| Crystal | Space group | System | Theory | Remark | Result |
|---|---|---|---|---|---|
| Pb3 Se1 Te2 | Pmmn | (100)-oriented surface, 6.7 Å slab | HSE06 | - | CBM depth below vacuum 4.43 eV |
| Bi1 Ca4 N1 Se1 | Cmcm | neutral Vac_{Ca} (site 3 of 3), 28-atom simulation cell, with respect to the elemental phases | r2SCAN+SOC | doubtful: it includes the strain energy of another functional's geometry | energy of formation 3.75 eV |
| intermetallic Sc3AgIn2 | P4/mmm | neutral Vac_{Ag}, 24-site supercell | HSE06 | - | near-Fermi-level density of states (DOS, window half-width ≈ 0.4 eV) 0.535 states/eV per atom |
| intermetallic Mg3Y3IrZn2 | P-62m | - | PET-MAD-S 1.6 (machine-learned potential) | without LO-TO splitting | ω_max(Γ) 286 cm⁻¹ |
| Ti2Pt9Zn | P4/mmm | neutral Pt vacancy (site 2 of 4), 24-atom cell | r2SCAN | - | near-Fermi-level density of states (DOS, window half-width ≈ 0.4 eV) 0.497 states/eV per atom |
| In3 S2 Se2 | C2/m | (110)-oriented surface, 3.7 Å slab | r2SCAN | - | near-Fermi-level density of states (DOS, window half-width ≈ 0.2 eV) 0.672 states/eV per atom |
| niobium silicide Nb3Si2 | P4/mbm | Zn_{Nb} (6-fold site), site fraction 1/18 | r2SCAN | - | near-Fermi-level density of states (DOS, window half-width ≈ 0.4 eV) 0.474 states/eV per atom |
| Y2PdCuAl4 | Amm2 | (010) surface, 10.6 Å film | optPBE-vdW | - | vacuum work function 4.14 eV |
| magnesium nickel fluoride MgNi3F8 | R-3m | ultrathin sheet, 1-layer slab | HSE06 | - | magnetic moment 0.50 μB/atom |
| strontium cobalt sulfide SrCo6S8 | R-3 | neutral Vac_{Co}, 30-atom simulation cell, with respect to the elemental phases | HSE06 | doubtful: it includes the strain energy of another functional's geometry | energy of formation 0.79 eV |
| ordered Sr0.5Ca0.5TiO3 | I-42m | - | PBEsol | - | average volume per atom 11.5 A^3/atom |
| intermetallic BaZn2InSn | - | (100)-oriented slab, approximately 9 Å thick, indexed in the ordered unit cell, with Tl on the outermost In sites | HSE06 | - | vacuum work function 3.56 eV |